a Ga vacancy plus added H near the amorphous SiO2/amorphous InGaZnO4 interface (2.6 Å into the a-InGaZnO4 from interface 1) was studied in HSE06 (remark: one site in one model; the glass itself may hold the carrier; includes a wider rearrangement of the stack; this method missed its lab check), where its thermodynamic transition level ε(+3/+2) relative to the valence band maximum of amorphous InGaZnO4 equals 0.78 eV.
Within r²SCAN, Si on Ga's site next to interstitial O in β-Ga2O3 (space group C2/m) (charge +1, on the Ga site with 4 O at 1.84 to 1.87 Å and the O site with 3 Ga at 1.84 to 1.94 Å) (remark: such values missed their lab check, which had only other elements) is found to have a Ga 2p binding energy shift from the defect-free crystal in the initial-state approximation, for one atom 3.0 Å from the defect centre (lower value of 2 site types at this distance) of 0.47 eV, a Ga 2p BE(defective) − BE(pristine), initial state only, 2-atom mean for the higher-valued of 2 kinds of site at 3.0 Å from the defect centre of 0.60 eV, a Ga 2p binding-energy shift from the defect-free crystal in the initial-state approximation (average of 2 atoms 3.2 Å from the defect center) of 0.32 eV, a Ga 2p binding-energy shift from the defect-free crystal in the initial-state approximation (average of 2 atoms 3.7 Å from the defect center) of 0.27 eV and a Ga 2p E_B(defective) − E_B(pristine) in the initial-state picture for an atom 3.9 Å from the defect centre of 0.51 eV.
Within scalar-relativistic r²SCAN, a free pair of neutral iron and osmium atoms (spin treatment: unrestricted, state: lowest found) is found to have a S² expectation value at an internuclear distance of 0.3 Å of 2.01, a S² expectation value at an internuclear distance of 0.35 Å of 2.01, a S² expectation value at an internuclear distance of 0.4 Å of 2.01, a S² expectation value at an internuclear distance of 0.45 Å of 2.02, a S² expectation value at an internuclear distance of 0.5 Å of 2.03 and a S² expectation value at an internuclear distance of 0.6 Å of 6.01.
Within HSE06, a doubly H-occupied O vacancy in amorphous indium gallium zinc oxide (In:Ga:Zn = 5:1:3) (average over sites) (remark: a learned potential made the glass; not checked against measurements) is found to have an easiest single-hop barrier for hydrogen migration among the metal cations, charge state 0 of 0.84 eV.
the aqueous Si(OH)3-CH2SiH3 + H2O reaction (Si–C cleavage, cluster model of SiC or SiCO) (1 further explicit water, in pure water, an alternative to the lowest path found, dissociative path) was studied in ωB97M-V/C-PCM//B3LYP-D4 (remark: this method missed its lab check; rough, as a constrained structure stands in for a saddle), where its Gibbs free energy barrier at 25 °C (largest rise from the reactants or any preceding minimum) equals 223.1 kJ/mol.
Within HSE06 ΔSCF on r²SCAN+rVV10 geometries, an O atom (bonded to Mo, and to Al of the surface) of intact adsorbed MoOCl4 on clean (0001)-oriented α-Al2O3 surface (surface coverage 0.73 nm⁻²) (remark: its lab check passed, but had no case like this; partly dissociated, with a bond stretched by over 18%; a bond of the surface opens; less sure, as electrons probably drifted into a level that the hole pulls down) is found to have an O 1s core ionization energy (relative to the vacuum level of the surface with no adsorbate, calibrated using one experimental peak) of 537.55 eV and an O 1s binding energy shift relative to the substrate peak of 2.31 eV.
Within r²SCAN+rVV10, an isolated Cu adatom on 2 ML of pseudomorphic Nb on Mo(110) (remark: this method missed its lab check on metal adatoms; the added element's arrangement is assumed) is found to have an adsorption energy relative to the free atom (negative = bound) of -3.786 eV.
a free pair of neutral chlorine and ruthenium atoms (pair potential normalized to the Coulomb repulsion of the bare nuclei, lowest electronic state obtained) was studied in scalar-relativistic r²SCAN (remark: not checked against measurements), where its screening function of the repulsive pair potential at 0.25 Å equals 0.187, its screening function of the repulsive pair potential at 0.3 Å equals 0.148, its screening function of the repulsive pair potential at 0.35 Å equals 0.120, its screening function of the repulsive pair potential at 0.4 Å equals 0.0960, its screening function of the repulsive pair potential at 0.45 Å equals 0.0771 and its screening function of the repulsive pair potential at 0.5 Å equals 0.0629.
tetragonal (P4mm) BaTiO3(001) sandwiched between MoO2-terminated SrMoO3(001) electrodes under short-circuit conditions (t_FE = 17 cation layers, BaO-terminated, cubic perovskite SrMoO3 strained to the FE lattice, sharp interfaces, single domain) was studied in r²SCAN+rVV10 (remark: not checked against measurements; carriers spilled into the film in r2SCAN+rVV10, so barriers and fields reflect a pinned band edge, not the interface), where its zero-field out-of-plane polarisation of the structure at the centre of the film equals 24.9 μC/cm² and its electric displacement field (D) at the film midplane equals 24.0 μC/cm².
the isolated neutral Y–Y diatomic system (lowest-energy state found, zero impact parameter, as a function of c.m. collision energy) was studied in scalar-relativistic MP2 (remark: not checked against measurements), where its distance of closest approach at 1000 eV equals 0.644 Å.
*BH2Br → *BHBr + *H over W(110) was studied in r²SCAN+rVV10//rev-vdW-DF2 (remark: not checked against measurements), where its surface reaction energy ΔE, each adsorbate in its own cell equals -0.16 eV.
Within HSE06 + Boltzmann transport with a constant mean free path, Al5Mo (space group P6322) (geometry optimized at the r²SCAN level) (remark: the same calculation in r2SCAN missed its lab check; a component's sign depends on the scattering that is assumed) is found to have an ordinary Hall coefficient R_0 at 295 K in a weak field parallel to a (negative for electron-like carriers) of -4.01 ×10⁻¹⁰ m³/C, an ordinary part of the weak-field Hall coefficient at 295 K for H//c (R_H < 0 if electron-like) of 0.777 ×10⁻¹⁰ m³/C and an ordinary ⟨R_H⟩ (295 K, B → 0, orientation average) of -2.41 ×10⁻¹⁰ m³/C.
Within optB88-vdW//rev-vdW-DF2, the surface dissociation step AlBrCl2* + * → AlCl2* + Br* on Al/Sc-terminated Al3Sc(111) (remark: this method puts whole depositions too far uphill) is found to have a surface reaction energy ΔE, each adsorbate in its own cell of -0.18 eV.
Within r²SCAN+rVV10, an inhibitor layer of butylphosphonic acid (bound by BuPO3H2 → PC4H10O3* + H*) on AlN(0001) with a mixed 3:1 NH2:NH3 termination, one group on every top Al atom (1.00 nm² slab cell, inhibitor loading 1.0 molecules/nm²) (remark: the polar slab has an unscreened field; this layer may not form) is found to have a fractional surface coverage by the molecules' van der Waals spheres of 0.40, a diameter of the largest pinhole in the layer of 5.7 Å and a mean vertical distance from the surface to the molecules' topmost atoms of 4.9 Å.
Within HSE06 (partly with r²SCAN force constants) + T-matrix and Boltzmann transport, Ga-site W in IGZO (space group R3m) (ordered structure, charge state +3, phonon-carrier scattering neglected, defect concentration 1×10²⁰ cm⁻³, directionally averaged) (remark: the same calculation in r2SCAN missed its lab check on dopants that give free carriers; the defect's scattering is probably a little low; the real, disordered material conducts heat much less well) is found to have a lattice thermal conductivity at room temperature with a boundary scattering length of 20 nm of 4.50 W/(m K), a lattice thermal conductivity at room temperature with a boundary scattering length of 100 nm of 7.26 W/(m K) and a lattice thermal conductivity at room temperature with a boundary scattering length of 1000 nm of 12.0 W/(m K).
Within RPBE//rev-vdW-DF2, CO/t-MoSi2(112), Si-terminated surface (lateral cell area: 1.24 nm²) (remark: not checked against measurements; the surface itself rearranges) is found to have a mean adsorption energy per adsorbate at 6.5 per nm² (negative values mean binding) of -0.24 eV, a mean adsorption energy per adsorbate at 8.1 per nm² (negative values mean binding) of -0.23 eV and a mean adsorption energy per adsorbate at 9.7 per nm² (negative values mean binding) of -0.16 eV.